Simulation summary

CaZrP2 in R3m by SOGGA → computed energy gap 0.0 eV
Y5NiTe4 in I4/m by r2SCAN → cell volume per atom 28 Å³ per atom
La2Si2O7 in P1, F incorporated on the O sublattice (F_O) (site 11 of 14), 1 in every 28 substituted by PBEsol (remark: doubtful) → computed max. energy gap near EF 4.299 eV
VCr3 in Cmcm by LDA → D(E) averaged from about 0.4 eV below to about 0.4 eV above EF 0.642 states/eV per atom
(11-20) Sc2AsTe surface in P6_3/mmc, d_slab = 3.9 Å by PET-MAD-S 1.6 (machine-learned potential) → surface energy σ 0.8 J m-2
Sc3InGa2N6 in Amm2, neutral In antisite on the Sc site (In_Sc) (site 3 of 3), periodic cell with 24 atoms by HSE06 → computed max. energy gap near EF 1.956 eV, computed E_gap (HOMO-LUMO) 1.956 eV
(010) ScHfGe4 surface in Amm2, d_slab = 5.7 Å by PET-OMat-S (machine-learned potential) (remark: doubtful: the cells may differ in a second way, such as a distortion that only some of them made, so their differences needn't come from the stated change) → surface energy σ 1.5 J m-2
ordered YSc0.5In0.5N2 in C2/m, neutral vacancy on the Sc sublattice (V_Sc) (site 1 of 2), periodic cell with 32 atoms by r2SCAN → mean outward NN displacement Δr around the defect 0.180 Å, greatest distance moved by any host atom 0.207 Å
(110) MgAg8Sn2 surface in C2/m, d_slab = 7.9 Å by HSE06 (remark: doubtful: it includes the strain energy of another functional's geometry) → surface energy σ 0.9 J m-2
Zn3TaNb2F18 in Immm by BEEF-vdW (remark: doubtful: it includes the strain energy of another functional's geometry) → enthalpy of formation -2.8 eV atom⁻¹
(001) Mg2CuAs2O8 surface in P-1, d_slab = 18.6 Å by PBEsol → computed energy gap 0.8 eV
face-centered cubic Rh by optB88-vdW → D(E) averaged from about 0.2 eV below to about 0.2 eV above EF 1.299 states/eV per atom, ⟨vF⟩ 6.175 10⁵ m/s